With r²SCAN+rVV10 with HSE06 band edges, we obtain for Te replacing Sb (Te_Sb) in K₂AgSb (Cmcm) (at the chemical potential limit most favorable to the defect) a formation energy with Fermi level at valence band top (charge +1) of 0.06 eV, a formation energy with Fermi level at valence band top (charge 0) of 1.70 eV and a formation energy with Fermi level at valence band top (charge -1) of 3.65 eV.

With PBE0, we obtain for a defect pair of Si replacing Hf and Y replacing Hf (Si_Hf–Y_Hf) in m-HfO₂ a binding energy (positive if they attract) (Si_Hf(+1) + Y_Hf(-1) → Si_Hf–Y_Hf(0)) of 0.74 eV and a binding energy (positive if they attract) (Si_Hf(0) + Y_Hf(-1) → Si_Hf–Y_Hf(-1)) of 0.44 eV.

Calculations on Ni₂Zn₃Ge(1 0 0) (Fd-3m) (half a plane of Zn termination above Zn) with r2SCAN yield a surface energy of 1.29 J/m².

With r²SCAN+rVV10 with HSE06 band edges, we obtain for N replacing Se (N_Se) in CdZnSe₂ (P3m1) (1b site (1/3, 2/3, 0.85)) (remark: further charges may be stable) a transition level above valence band (0/-1) of 0.20 eV and a transition level below conduction band (0/-1) of 1.55 eV.

Calculations on the (111) surface of Ti6Ni7Al16 (Fm-3m) (ending in 3 Ti over 3 Al) with r2SCAN yield a work function of 4.31 eV.

Calculations on Ba(OH)I·4H₂O (P-1) with r²SCAN+rVV10 yield a layer ionisation energy of 6.94 eV, a layer electron affinity of 2.37 eV, a layer thickness between outermost nuclei of 7.39 Å, a layer spacing in the crystal of 8.00 Å and a shortest contact between layers of 2.59 Å.

Calculations on a neutral vacant Pt site (Va_Pt) in mitrofanovite Pt₃Te₄ (6c position, (x, y, z) = (0, 0, 0.15), platinum-rich environment) with r²SCAN+rVV10 yield a unrelaxed formation energy of 2.41 eV and a change of net moment of 0.0 μB.

With r²SCAN+rVV10, we obtain for the (010) surface of VO(S2O7)(SO4) (P-1) (ending in O over O and O) an outer atoms move out from slab middle (O) of 0.05 Å.